Simulation summary

Task: estimate the r2SCAN+rVV10 result for HfCl4 adsorbed on a full inhibitor layer of acetic acid (bound by AcOH → C2H3O2* + ½ H2; 6.7 per nm²), less one molecule per cell, on clean Cu(111) (supercell area of 1.48 nm²) (remark: the inhibitors move aside, over an unknown barrier).
Answer: shortest distance from the molecule's Cl to the surface's Cu 2.35 Å, shortest distance from the molecule's Hf to an inhibitor's O 2.06 Å, height of the precursor's Hf above the undisturbed layer's top heavy atom 0.4 Å and net Bader charge of the adsorbed molecule -0.04 e

Task: estimate the r²SCAN result for polar orthorhombic ZrO2 with Si substituting for 6.25% of the cations ((111) thin film under -1% biaxial strain, one quasirandom Zr30Si2O64 supercell) (remark: not checked against measurements; the polar phase is strongly distorted).
Answer: mean static permittivity (at fixed strain) 27.9, static permittivity normal to the film (at fixed strain) 29.0, mean optical permittivity 4.90, static permittivity along the long axis a (at fixed strain) 19.7, static permittivity along b (at fixed strain) 30.0 and static permittivity along the polar axis c (at fixed strain) 34.2

Task: estimate the r2SCAN+rVV10 result for the etch step (*Si)3Si• + HBr(g) → (*Si)3SiBr + H(g) (the dangling bond taking Br from HBr) on Si(111):H (1 H per top Si) (in-plane cell area of 1.15 nm²) (remark: not checked against measurements).
Answer: adsorption energy before reaction (negative if bound) -0.30 eV, reaction energy (from the separated reactants to the separated products) 0.20 eV, reaction energy (from the separated reactants to the adsorbed products, before desorption) 0.17 eV and desorption energy of the gaseous product 0.04 eV

Task: estimate the PBE0-D3(BJ)//ωB97X-D3(BJ) result for the gas-phase ion-pair formation e⁻ + Ir(EtCp)(C2H4)2 → Ir(C2H4)2⁺ + EtCp⁻ + e⁻ (remark: not checked against measurements; a ground state's spin is unsure).
Answer: thermochemical threshold energy at 0 K 9.60 eV